Calculated properties

Calculations on the reaction Si-H + H2O → Si-OH + H2 of one molecule with one Si-H bond in a-Si:H with 10 at.% H (H12Si108 model) (lowest value found among bonds of this type) with rev-vdW-DF2 on r2SCAN+rVV10 geometries (remark: barely checked against measurements; a learned potential made the glass; some cells of the glass have a lower form; probably about 0.2 eV too low, to judge by coupled cluster on molecules) yield a reaction barrier measured from the free molecule and the empty glass of 1.06 eV. With HSE06-D3(BJ)//r2SCAN+rVV10, we obtain for the reaction O-H* + MoO2Cl2 → O-MoO2Cl* + HCl at a full inhibitor layer of 3-hexyne (bound by hexyne + H* → C6H11*; 2.5 per nm²) on amorphous HfO2 surface bearing 6.7 OH groups per nm² (cell footprint 1.19 nm²) (remark: not checked against measurements; an unconfirmed saddle; one patch of a glass that a learned potential made) a TS energy relative to separated reactants of 0.25 eV, a barrier height measured from the adsorbed state of 0.76 eV and a ΔE‡ shift of the TS level by the inhibitor (inhibited − uninhibited, best site on each) of 1.41 eV. Calculations on the reaction Ta(NMe2)5 → C10H29N5Ta* + H* (by C-H scission; Ta(NMe2)5 = pentakis(dimethylamido)tantalum) at a full inhibitor layer of bis(dimethylamino)dimethylsilane (bound by SiMe2(NMe2)2 → SiC6H17N2* + ½ H2; 1.9 per nm²), less one molecule per cell, on bare (0001) face of ruthenium (cell footprint 1.57 nm²) with r2SCAN+rVV10 (remark: not checked against measurements) yield a TS energy relative to separated reactants of -0.72 eV, a barrier height measured from the adsorbed state of 0.53 eV, a ΔE‡ shift of the TS level by the inhibitor (inhibited − uninhibited, best site on each) of 1.42 eV and a ΔE_r for forming the adsorbed products from the non-interacting reactants of -1.43 eV. Calculations on the reaction O-H* + Ta(NMe2)5 → O-Ta(NMe2)4* + HNMe2 (Ta(NMe2)5 = pentakis(dimethylamido)tantalum) at a full inhibitor layer of bis(dimethylamino)dimethylsilane (bound by SiMe2(NMe2)2 + H* → SiC4H12N* + C2H7N; 0.7 per nm²) on methylated amorphous SiO2 with 2.8 Si-CH3/nm² and 1.4 OH/nm² (model of SiOCH) (cell footprint 1.45 nm²) with rev-vdW-DF2//r2SCAN+rVV10 (remark: not checked against measurements; from a constrained structure, not a true saddle; one patch of a glass that a learned potential made; the slab may have a lower form) yield a TS energy relative to separated reactants of 0.48 eV, a barrier height measured from the adsorbed state of 1.15 eV and a ΔE‡ shift of the TS level by the inhibitor (inhibited − uninhibited, best site on each) of 1.29 eV. Calculations on the reaction N-H* + Ru(tmm)(CO)3 → N-Ru(CO)3(tmm·H)* (Ru(tmm)(CO)3 = tricarbonyl(trimethylenemethane)ruthenium) at a full inhibitor layer of 1,2,4-triazole (bound by triazole + NH2* → C2H2N3* + NH3; 3.4 per nm²), less one molecule per cell, on NH2/NH-terminated amorphous Si3N4 (4.3 NH2/nm², 4.3 NH/nm²) (cell footprint 1.16 nm²) with ωB97M-V//r2SCAN+rVV10 (remark: not checked against measurements; its edge-sharing tetrahedra may be unusually reactive; one patch of a glass that a learned potential made; the slab has a lower form) yield a TS energy relative to separated reactants of 1.12 eV, a barrier height measured from the adsorbed state of 1.98 eV, a ΔE‡ shift of the TS level by the inhibitor (inhibited − uninhibited, best site on each) of 0.57 eV and a ΔE_r for forming the adsorbed products from the non-interacting reactants of 0.11 eV. With r2SCAN on r2SCAN+rVV10 geometries, we obtain for the reaction Si-H + H2 → Si-H + H2 of one molecule with one Si-H bond in a-SiCN:H (39 at.% H, Si36N22C28H54) (lowest value found among bonds of this type) (remark: barely checked against measurements; the glass is a bond-switching model; probably about 0.2 eV too low, to judge by coupled cluster on molecules) a reaction barrier measured from the free molecule and the empty glass of 1.90 eV. With ωB97M-V//r2SCAN+rVV10, we obtain for the reaction Ru(tmm)(CO)3 → Ru(tmm)(CO)2* + CO (Ru(tmm)(CO)3 = tricarbonyl(trimethylenemethane)ruthenium) at a full inhibitor layer of trimethoxy(propyl)silane (bound by Si(nPr)(OMe)3 + H* → SiC5H13O2* + CH4O; 1.6 per nm²) on amorphous Ta2O5 with 4.7 OH per nm² (1.27 nm² cell) (remark: not checked against measurements; an unconfirmed saddle; one patch of a glass that a learned potential made; the slab has a lower form) a TS energy relative to separated reactants of 0.91 eV, a barrier height measured from the adsorbed state of 1.63 eV and a ΔE‡ shift of the TS level by the inhibitor (inhibited − uninhibited, best site on each) of 0.27 eV. With r2SCAN+rVV10, we obtain for the reaction Si-H + HF → Si-F + H2 of one molecule with one Si-H bond in a-SiCN:H (21 at.% H, Si46N32C26H28) (cleavage of one 1.49 Å bond chosen for a low-lying transition state, between an attacked Si bonded to 1 H, 1 N and 2 C and a leaving H bonded to 1 Si) (remark: barely checked against measurements; the glass is a bond-switching model; other bonds change too; this glass's gap and easiest reactions may be those of defects; probably about 0.2 eV too low, to judge by coupled cluster on molecules; the highest of 2 saddles; a higher saddle may lie on the way) a reaction barrier measured from the free molecule and the empty glass of 0.26 eV and a transition-state energy above the molecule's lowest state beside the bond of 0.71 eV. With optB88-vdW//r2SCAN+rVV10, we obtain for the reaction Mo(C6H6)2 → C12H11Mo* + H* (by C-H scission, on the surface's metal atoms) at a full inhibitor layer of bis(dimethylamino)dimethylsilane (bound by SiMe2(NMe2)2 → SiC4H12N* + C2H6N*; 1.1 per nm²), less one molecule per cell, on bare TiN(100) (1.78 nm² cell) (remark: not checked against measurements; a structure isn't fully relaxed; its electronic state is in doubt) a TS energy relative to separated reactants of 0.59 eV, a ΔE‡ shift of the TS level by the inhibitor (inhibited − uninhibited, best site on each) of 0.28 eV and a ΔE_r for forming the adsorbed products from the non-interacting reactants of -0.48 eV. Calculations on the reaction Si-CH3 + NH3 → Si-NH2 + CH4 of one molecule with one Si-CH3 bond in hydrogenated amorphous silicon carbide (SiC:H) with 42% H (modelled as Si40C44H60) (at one 1.85 Å bond picked for a low transition state, with the attacked Si bonded to 4 C, and the leaving C to 3 H and 1 Si at angles of 105°, 111° and 116° to the bond) with r2SCAN+rVV10 (remark: barely checked against measurements; the glass is a bond-switching model; probably about 0.2 eV too low, to judge by coupled cluster on molecules) yield a reaction barrier measured from the free molecule and the empty glass of 1.78 eV and a transition-state energy above the molecule's lowest state beside the bond of 1.98 eV. Calculations on the reaction Mo(cht)(CO)3 → Mo(cht)(CO)2* + CO* (Mo(cht)(CO)3 = tricarbonyl(cycloheptatriene)molybdenum) at a full inhibitor layer of acetylacetone (enol) (bound by Hacac → C5H7O2* + ½ H2; 2.7 per nm²) on bare (110) face of tungsten (cell footprint 1.48 nm²) with r2SCAN+rVV10 (remark: not checked against measurements; from a constrained structure, not a true saddle; other bonds change too; the top may be a constrained point on the way into the layer) yield a TS energy relative to separated reactants of 1.32 eV and a ΔE‡ shift of the TS level by the inhibitor (inhibited − uninhibited, best site on each) of 7.39 eV. Calculations on the reaction Hf(OtBu)4 → Hf(OtBu)3* + OtBu* (Hf(OtBu)4 = tetrakis(tert-butoxo)hafnium) at a full inhibitor layer of acetylacetone (enol) (bound by Hacac → C5H7O2* + ½ H2; 2.7 per nm²), less one molecule per cell, on bare (111) face of copper (cell footprint 1.48 nm²) with optB88-vdW//r2SCAN+rVV10 (remark: not checked against measurements; an unconfirmed saddle; the inhibitors move aside, over an unknown barrier) yield a TS energy relative to separated reactants of -0.62 eV, a barrier height measured from the adsorbed state of 0.73 eV and a ΔE‡ shift of the TS level by the inhibitor (inhibited − uninhibited, best site on each) of 0.14 eV.